Calculated properties

Within hybrid DFT (HSE06), an O vacancy near the interface of m-ZrO2(001) on a-SiO2 (at a depth of 0.5 Å inside the monoclinic ZrO2, measured from interface 2, bonded to 1 Si and 2 Zr) (remark: one site in one model; a metastable level; a nearby site is lower; a lower state of another sort isn't counted; this method missed its lab check; includes rebonding) is found to have a vertical level above valence band of monoclinic ZrO2 (charge +1 to +2) of 3.38 eV, a relaxation energy after the vertical transition (charge +1 to +2) of 1.35 eV and a mass-weighted displacement ΔQ between the charge states (+2/+1) of 5.4 amu^½ Å.